According to PBEsol, TaIr2 (space group Cmcm) has a bulk modulus of 314 GPa.
At the PBEsol level, Ba2CaRuSe6 (space group I4/m) shows a bulk modulus of 54 GPa.
According to SevenNet-0 (machine-learned potential), BaCuGe3 (space group I4mm) has a bulk modulus of 51 GPa.
According to PET-OMat-S (machine-learned potential), LaFeSi3 (space group I4mm) has a bulk modulus of 110 GPa.
According to PET-MAD-S 1.6+D3(BJ) (machine-learned potential), Cd3Hg3Se2Te4 (space group C222) has a bulk modulus of 43 GPa.
At the PET-OMat-S+D3(BJ) (machine-learned potential) level, Sc4Ga3N7 (space group Immm) shows a bulk modulus of 207 GPa.
According to SevenNet-0 (machine-learned potential), BaSrCuO2Se (space group I4/mmm) has a bulk modulus of 61 GPa.
At the MACE-MPA-0 (machine-learned potential) level, Ta3TiC2 (space group P-3m1) shows a bulk modulus of 240 GPa.
According to HISS, AgCuGa2S2Te2 (space group C2) has a bulk modulus of 58 GPa.
According to rigid-ion Morse (force field), ordered Mg0.8Zn0.2O (space group Immm) has a bulk modulus of 172 GPa.
According to PBEsol, ScZnGaSi (space group Pmmm) has a bulk modulus of 94 GPa.
At the MACE-MPA-0 (machine-learned potential) level, HfZr3Pt2N2 (space group P3m1) shows a bulk modulus of 158 GPa.
At the HSE06 level, Sc3MoRu4 (space group P4/mmm) shows a bulk modulus of 176 GPa.
At the PBEsol level, ZnAlB4 (space group Immm) shows a bulk modulus of 191 GPa.
According to PET-OMAD-S (machine-learned potential), IrSbTe (space group P213) has a bulk modulus of 127 GPa.
According to PBEsol, CsNaS (space group R-3m) has a bulk modulus of 14 GPa.
According to PET-MAD-S 1.6 (machine-learned potential), Hg3PClI2 (space group Pm) has a bulk modulus of 18 GPa.
At the PET-MAD-S 1.6 (machine-learned potential) level, HfAgZn4 (space group P4/mmm) shows a bulk modulus of 96 GPa.
According to PBEsol, Zr3SiSe (space group Cmcm) has a bulk modulus of 126 GPa.
At the PET-MAD-S 1.6 (machine-learned potential) level, MgZrZnSn (space group Pmmm) shows a bulk modulus of 78 GPa.
According to PBEsol, Rb2CaCdF6 (space group Fm-3m) has a bulk modulus of 57 GPa.
At the PBEsol level, TlAlPAs (space group R3m) shows a bulk modulus of 63 GPa.
At the PBEsol level, ordered TaZr0.5Ti0.5N2 (space group P3m1) shows a bulk modulus of 315 GPa.
At the MACE-MPA-0 (machine-learned potential) level, TaNi5 (space group Cmmm) shows a bulk modulus of 212 GPa.
At the PET-MAD-S 1.6 (machine-learned potential) level, CsLiHgSe2 (space group I-4m2) shows a bulk modulus of 22 GPa.
At the PBEsol level, ordered CuAlS0.5Se1.5 (space group C2) shows a bulk modulus of 77 GPa.
At the PBEsol level, TiCuAl6 (space group Fm-3m) shows a bulk modulus of 107 GPa.
At the PBEsol level, K5AuO2Se (space group P4/mmm) shows a bulk modulus of 26 GPa.
At the PBEsol level, Y3Zr3SbAs5 (space group Cm) shows a bulk modulus of 100 GPa.
At the PBEsol level, TiTa2Mo3 (space group P4/mmm) shows a bulk modulus of 223 GPa.
At the PBEsol+D3(BJ) level, CsSr2O6I (space group R-3) shows a bulk modulus of 60 GPa.
According to PBEsol, Au4CuGa (space group Cmmm) has a bulk modulus of 158 GPa.